DFT results

Compound, Symmetry, System, Theory, Remark, Base-10 logarithm of the number of vacancies per host atom needed to bind half of the iodine atoms at 100 °C, Base-10 logarithm of the number of vacancies per host atom needed to bind half of the iodine atoms at 400 °C, Base-10 logarithm of the number of vacancies per host atom needed to bind half of the iodine atoms at 800 °C
wolfram, No. 229, I at a vacancy trap site, DFT (r2SCAN), "not checked against measurements; the small cell strains the interstitial, raising its energy", -175.6, -97.1, -60.8